Simulation summary

detailed balance with unit sticking on r2SCAN+rVV10//rev-vdW-DF2 run on CO2 adsorbed on tetragonal MoSi2(110) with mixed Mo/Si termination (remark: the same calculation in rev-vdW-DF2 missed its lab check on binding energies) finished: log10(k_des/s⁻¹) at 200 °C = 5.0, log10(k_des/s⁻¹) at 300 °C = 7.0, log10(k_des/s⁻¹) at 400 °C = 8.4
detailed balance with unit sticking on RPBE//rev-vdW-DF2 run on HCHO adsorbate on TaSi2(10-12), Si-terminated (remark: the same calculation in rev-vdW-DF2 missed its lab check on binding energies; the surface itself rearranges) finished: log10(k_des/s⁻¹) at 200 °C = 6.5, log10(k_des/s⁻¹) at 300 °C = 8.4, log10(k_des/s⁻¹) at 400 °C = 9.7
detailed balance with unit sticking on rev-vdW-DF2 run on SiCl3OC(CH3)(CHC(CH3)(O)) on a PtSi(011) surface with an outermost Si layer (Miller indices for b < a < c) (remark: this method missed its lab check on binding energies; a lower, chelated state may have been missed) finished: log10(k_des/s⁻¹) at 200 °C = -7.1, log10(k_des/s⁻¹) at 300 °C = -2.6, log10(k_des/s⁻¹) at 400 °C = 0.6
detailed balance with unit sticking on rev-vdW-DF2 run on SiCl2 on the Sc/Si-terminated ScSi(010) surface (c < a < b setting) (remark: this method missed its lab check on binding energies) finished: log10(k_des/s⁻¹) at 200 °C = -17.0, log10(k_des/s⁻¹) at 300 °C = -11.2, log10(k_des/s⁻¹) at 400 °C = -7.1
detailed balance with unit sticking on r2SCAN+rVV10//rev-vdW-DF2 run on Ir(C2H4)2Cp adsorbed on Ir(211) (remark: the same calculation in rev-vdW-DF2 missed its lab check on binding energies; some starts fell apart, so it may be short-lived) finished: log10(k_des/s⁻¹) at 200 °C = -26.0, log10(k_des/s⁻¹) at 300 °C = -17.9, log10(k_des/s⁻¹) at 400 °C = -12.3
detailed balance with unit sticking on r2SCAN+rVV10//rev-vdW-DF2 run on N2 adsorbed on Si-terminated t-WSi2(112) (remark: the same calculation in rev-vdW-DF2 missed its lab check on binding energies) finished: log10(k_des/s⁻¹) at 200 °C = 12.1, log10(k_des/s⁻¹) at 300 °C = 12.1, log10(k_des/s⁻¹) at 400 °C = 12.2
detailed balance with unit sticking on rev-vdW-DF2 run on MoH2Cp2 adsorbed on Mo(321) (remark: this method missed its lab check on binding energies) finished: log10(k_des/s⁻¹) at 200 °C = -32.3, log10(k_des/s⁻¹) at 300 °C = -23.6, log10(k_des/s⁻¹) at 400 °C = -17.6
detailed balance with unit sticking on r2SCAN+rVV10//rev-vdW-DF2 run on CH3CHO/Ru(10-15) adsorption system (remark: the same calculation in rev-vdW-DF2 missed its lab check on binding energies) finished: log10(k_des/s⁻¹) at 200 °C = -4.0, log10(k_des/s⁻¹) at 300 °C = -0.2, log10(k_des/s⁻¹) at 400 °C = 2.4
detailed balance with unit sticking on r2SCAN+rVV10//rev-vdW-DF2 run on N(CH3)3/Cu(111) adsorption system (remark: the same calculation in rev-vdW-DF2 missed its lab check on binding energies) finished: log10(k_des/s⁻¹) at 200 °C = 6.1, log10(k_des/s⁻¹) at 300 °C = 7.9, log10(k_des/s⁻¹) at 400 °C = 9.1
detailed balance with unit sticking on r2SCAN+rVV10//rev-vdW-DF2 run on SiCl3CH2CHCH2 on Ni-terminated δ-Ni2Si(100), axes b < a < c (remark: the same calculation in rev-vdW-DF2 missed its lab check on binding energies) finished: log10(k_des/s⁻¹) at 200 °C = -1.9, log10(k_des/s⁻¹) at 300 °C = 1.7, log10(k_des/s⁻¹) at 400 °C = 4.2
detailed balance with unit sticking on r2SCAN+rVV10//rev-vdW-DF2 run on Al(C2H5)2Cp adsorbed on Al-terminated θ-CuAl2(001) (remark: the same calculation in rev-vdW-DF2 missed its lab check on binding energies) finished: log10(k_des/s⁻¹) at 200 °C = 6.0, log10(k_des/s⁻¹) at 300 °C = 8.5, log10(k_des/s⁻¹) at 400 °C = 10.2
detailed balance with unit sticking on RPBE//rev-vdW-DF2 run on atomic F adsorbed on Al-terminated Al3Ta(110) (remark: the same calculation in rev-vdW-DF2 missed its lab check on binding energies) finished: log10(k_des/s⁻¹) at 200 °C = -39.5, log10(k_des/s⁻¹) at 300 °C = -30.0, log10(k_des/s⁻¹) at 400 °C = -23.4
detailed balance with unit sticking on r2SCAN+rVV10//rev-vdW-DF2 run on SiH3Cl on the Co/Si-terminated (100) surface of CoSi (remark: the same calculation in rev-vdW-DF2 missed its lab check on binding energies; the slab's lower magnetic state isn't used) finished: log10(k_des/s⁻¹) at 200 °C = -1.8, log10(k_des/s⁻¹) at 300 °C = 1.4, log10(k_des/s⁻¹) at 400 °C = 3.6
detailed balance with unit sticking on rev-vdW-DF2 run on Al(CH3CH(CH2)CH3)Cl2 adsorbed on Al/Ir-terminated IrAl(110) (remark: this method missed its lab check on binding energies) finished: log10(k_des/s⁻¹) at 200 °C = -4.2, log10(k_des/s⁻¹) at 300 °C = -0.3, log10(k_des/s⁻¹) at 400 °C = 2.4
detailed balance with unit sticking on rev-vdW-DF2 run on Al(N(CH3)2)F2 adsorbed on Al/Ni-terminated NiAl(110) (remark: this method missed its lab check on binding energies) finished: log10(k_des/s⁻¹) at 200 °C = -5.2, log10(k_des/s⁻¹) at 300 °C = -1.1, log10(k_des/s⁻¹) at 400 °C = 1.7
detailed balance with unit sticking on r2SCAN+rVV10//rev-vdW-DF2 run on HN(CH3)2 adsorbate on RuAl(100), Al-terminated (remark: the same calculation in rev-vdW-DF2 missed its lab check on binding energies) finished: log10(k_des/s⁻¹) at 200 °C = 5.0, log10(k_des/s⁻¹) at 300 °C = 7.0, log10(k_des/s⁻¹) at 400 °C = 8.4
detailed balance with unit sticking on optB88-vdW//rev-vdW-DF2 run on CpH adsorbed on Si-terminated MnP-type RhSi(011) (axes b < a < c) (remark: the same calculation in rev-vdW-DF2 missed its lab check on binding energies) finished: log10(k_des/s⁻¹) at 200 °C = 0.6, log10(k_des/s⁻¹) at 300 °C = 3.7, log10(k_des/s⁻¹) at 400 °C = 5.8
detailed balance with unit sticking on rev-vdW-DF2 run on AlClI2 on the Al/Co-terminated (110) surface of CoAl (remark: this method missed its lab check on binding energies; an adsorbate has partly split; some starts fell apart, so it may be short-lived) finished: log10(k_des/s⁻¹) at 200 °C = -19.1, log10(k_des/s⁻¹) at 300 °C = -12.8, log10(k_des/s⁻¹) at 400 °C = -8.3
detailed balance with unit sticking on RPBE//rev-vdW-DF2 run on Si-terminated HfSi(210) slab with CH2NH adsorbed (bulk axes b < c < a) (remark: the same calculation in rev-vdW-DF2 missed its lab check on binding energies) finished: log10(k_des/s⁻¹) at 200 °C = 7.5, log10(k_des/s⁻¹) at 300 °C = 9.2, log10(k_des/s⁻¹) at 400 °C = 10.5
detailed balance with unit sticking on rev-vdW-DF2 run on MoOBr4 adsorbate on Mo3Si(110), Si-terminated (remark: this method missed its lab check on binding energies) finished: log10(k_des/s⁻¹) at 200 °C = -21.6, log10(k_des/s⁻¹) at 300 °C = -14.7, log10(k_des/s⁻¹) at 400 °C = -9.9
detailed balance with unit sticking on RPBE//rev-vdW-DF2 run on SiCl2 adsorbed on Ni(111) (remark: the same calculation in rev-vdW-DF2 missed its lab check on binding energies) finished: log10(k_des/s⁻¹) at 200 °C = -3.8, log10(k_des/s⁻¹) at 300 °C = -0.3, log10(k_des/s⁻¹) at 400 °C = 2.1
detailed balance with unit sticking on r2SCAN+rVV10//rev-vdW-DF2 run on CH3CHNCH3 on CsCl-type RuSi(110) terminated by both Ru and Si (remark: the same calculation in rev-vdW-DF2 missed its lab check on binding energies) finished: log10(k_des/s⁻¹) at 200 °C = 4.5, log10(k_des/s⁻¹) at 300 °C = 6.6, log10(k_des/s⁻¹) at 400 °C = 8.0
detailed balance with unit sticking on rev-vdW-DF2 run on SiH3CH3 adsorbed on Si-terminated C54-TiSi2(111) (remark: this method missed its lab check on binding energies) finished: log10(k_des/s⁻¹) at 200 °C = 11.5, log10(k_des/s⁻¹) at 300 °C = 12.2, log10(k_des/s⁻¹) at 400 °C = 12.6
detailed balance with unit sticking on r2SCAN+rVV10//rev-vdW-DF2 run on SiH3CH3 adsorbate on CoSi2(111), Si-terminated (remark: the same calculation in rev-vdW-DF2 missed its lab check on binding energies) finished: log10(k_des/s⁻¹) at 200 °C = 12.2, log10(k_des/s⁻¹) at 300 °C = 12.6, log10(k_des/s⁻¹) at 400 °C = 12.8
detailed balance with unit sticking on rev-vdW-DF2 run on cyclo[CH(SiI3)CHCHCHCH] adsorbed on Si-terminated NbSi2(10-12) (remark: this method missed its lab check on binding energies) finished: log10(k_des/s⁻¹) at 200 °C = 3.8, log10(k_des/s⁻¹) at 300 °C = 6.6, log10(k_des/s⁻¹) at 400 °C = 8.6
detailed balance with unit sticking on rev-vdW-DF2 run on CH3Br adsorbate on an ε-TaN(10-11) slab with N termination (remark: this method missed its lab check on binding energies) finished: log10(k_des/s⁻¹) at 200 °C = 2.3, log10(k_des/s⁻¹) at 300 °C = 4.5, log10(k_des/s⁻¹) at 400 °C = 6.0
detailed balance with unit sticking on r2SCAN+rVV10//rev-vdW-DF2 run on Al(CH3CH(CH2)CH3)2(Me-amd) adsorbed on Al/Rh-terminated RhAl(110), Me-amd: N,N'-dimethylacetamidinate (remark: the same calculation in rev-vdW-DF2 missed its lab check on binding energies) finished: log10(k_des/s⁻¹) at 200 °C = -2.9, log10(k_des/s⁻¹) at 300 °C = 1.4, log10(k_des/s⁻¹) at 400 °C = 4.4
detailed balance with unit sticking on rev-vdW-DF2 run on CH3CHO/Rh(111) adsorption system (remark: this method missed its lab check on binding energies; some starts fell apart, so it may be short-lived) finished: log10(k_des/s⁻¹) at 200 °C = 7.9, log10(k_des/s⁻¹) at 300 °C = 9.6, log10(k_des/s⁻¹) at 400 °C = 10.7
detailed balance with unit sticking on RPBE//rev-vdW-DF2 run on WO2F2/W(110) adsorption system (remark: the same calculation in rev-vdW-DF2 missed its lab check on binding energies) finished: log10(k_des/s⁻¹) at 200 °C = -5.5, log10(k_des/s⁻¹) at 300 °C = -1.5, log10(k_des/s⁻¹) at 400 °C = 1.3
detailed balance with unit sticking on optB88-vdW//rev-vdW-DF2 run on AlF3* on γ-TiAl(110) with Al termination (remark: the same calculation in rev-vdW-DF2 missed its lab check on binding energies) finished: log10(k_des/s⁻¹) at 200 °C = -6.1, log10(k_des/s⁻¹) at 300 °C = -2.2, log10(k_des/s⁻¹) at 400 °C = 0.5
detailed balance with unit sticking on rev-vdW-DF2 run on cyclo[CH2CH2CH2CH2CH2] surface species on cobalt (0001) (remark: this method missed its lab check on binding energies) finished: log10(k_des/s⁻¹) at 200 °C = 10.5, log10(k_des/s⁻¹) at 300 °C = 11.4, log10(k_des/s⁻¹) at 400 °C = 12.0
detailed balance with unit sticking on rev-vdW-DF2 run on O2/Pt(111) adsorption system (remark: this method missed its lab check on binding energies) finished: log10(k_des/s⁻¹) at 200 °C = 8.1, log10(k_des/s⁻¹) at 300 °C = 9.6, log10(k_des/s⁻¹) at 400 °C = 10.6